{"formula": "bare TiN(100)", "case": "surface N atom (bonded to 5 Ti, and to W of the adsorbate; level with the adsorbate-free surface's top heavy atom) beside intact adsorbed WF6, coverage 0.86 per nm²", "xc": "r2SCAN on r2SCAN+rVV10 geometries", "ground-state QTAIM charge of N [e]": -1.75, "final-state Bader charge of N, including the core-hole charge [e]": -1.47}
{"formula": "silanol-terminated SiO2 (α-cristobalite, (101) face) with 4.9 single ≡Si–OH sites per nm²", "case": "N atom (in C7H11NZr; bonded to 2 C and Zr; accepting an H bond from O) of the adsorbed product of the step O-Zr(C5H5)(NMe2)2* + H → O-Zr(C5H5)(NMe2)* + HNMe2 (earlier: ZrCp(NMe2)3 binds at O-H and loses NMe2 as HNMe2), adsorbed at a surface density of 0.61 × 10¹⁴ per cm²", "xc": "r2SCAN on r2SCAN+rVV10 geometries", "remark": "the product may have lower forms", "ground-state QTAIM charge of N [e]": -1.27, "final-state Bader charge of N, including the core-hole charge [e]": -1.21, "Bader electrons gained by the adsorbate upon core-hole creation (overestimates the charge transfer)": 0.17}
{"formula": "bare AlN(10-10)", "case": "N atom (bonded to 2 C and Si, and to Al of the surface; one of 2 alike) of intact adsorbed SiH(NMe2)3, coverage 1.08 per nm²", "xc": "r2SCAN on r2SCAN+rVV10 geometries", "remark": "at best metastable, as a reacted form is lower", "ground-state QTAIM charge of N [e]": -1.59, "final-state Bader charge of N, including the core-hole charge [e]": -1.37, "Bader electrons gained by the adsorbate upon core-hole creation (overestimates the charge transfer)": 0.15}
{"formula": "Ir(111) (clean surface)", "case": "N atom (bonded to N, and to Ir of the surface) of intact adsorbed N2, adsorbed at a surface density of 0.98 × 10¹⁴ per cm²", "xc": "r2SCAN on r2SCAN+rVV10 geometries", "ground-state QTAIM charge of N [e]": -0.51, "final-state Bader charge of N, including the core-hole charge [e]": -0.78, "Bader electrons gained by the adsorbate upon core-hole creation (overestimates the charge transfer)": 0.91}
{"formula": "Rh(111) (clean surface)", "case": "N atom (in C8H24N4Ta; bonded to 2 C and Ta; N-C 1.44 Å, N-Ta 2.06 Å) of reacted Ta(NMe2)5 (split into C8H24N4Ta (on Rh) and C2H6N (on Rh)), adsorbed at a surface density of 1.01 × 10¹⁴ per cm²", "xc": "r2SCAN on r2SCAN+rVV10 geometries", "remark": "other products may be lower; the hole is probably overscreened in this small cell; a charge-transfer final state, so the main line may lie higher", "final-state Bader charge of N, including the core-hole charge [e]": -1.19, "Bader electrons gained by the adsorbate upon core-hole creation (overestimates the charge transfer)": 0.83}
{"formula": "0.25 ML O(hcp)/Ru(0001)-(2×2)", "case": "N atom (bonded to 3 C and Al) of intact adsorbed AlH3(NMe3), adsorbed at a surface density of 0.99 × 10¹⁴ per cm²", "xc": "r2SCAN on r2SCAN+rVV10 geometries", "remark": "at best metastable, as a reacted form is lower", "ground-state QTAIM charge of N [e]": -1.24}
{"formula": "disilicon dinitride oxide", "sg": "Cmc21, No. 36", "case": "substitutional aluminum impurity at the silicon site adjacent to the oxygen vacancy, defect charge of +1", "xc": "DFT-r2SCAN", "remark": "the vacancy's electrons may be shared out unevenly", "average net Bader charge of 3 nitrogen atoms at a distance of 2.1 Å from the defect centre [e]": -2.32, "Bader charge on a single Si atom at 3.0 Å from the defect centre [e]": 3.13, "Bader charge on a single Si atom at 3.1 Å from the defect centre [e]": 2.94, "average net Bader charge of 2 silicon atoms at a distance of 3.2 Å from the defect centre [e]": 3.13, "Bader charge on a single N atom at 3.2 Å from the defect centre [e]": -2.31, "average net Bader charge of 2 silicon atoms at a distance of 3.3 Å from the defect centre [e]": 3.13}
{"formula": "β-Si3N4(0001) (6.0 NH2/nm², 6.0 NH/nm²)", "case": "N atom (in Cl4H5HfN3Ta; bonded to 2 H, Ta and Hf) of the adsorbed product of the step Hf-N-H* + TaCl5 → Hf-N-TaCl4* + HCl (earlier: HfCl4 binds at N-H and loses Cl as HCl, then NH3 replaces the grafted group's Cl with NH2, releasing HCl (three times)), adsorbed at a surface density of 0.67 × 10¹⁴ per cm²", "xc": "r2SCAN on r2SCAN+rVV10 geometries", "remark": "the product may have lower forms", "ground-state QTAIM charge of N [e]": -1.43, "final-state Bader charge of N, including the core-hole charge [e]": -1.31, "Bader electrons gained by the adsorbate upon core-hole creation (overestimates the charge transfer)": 0.19}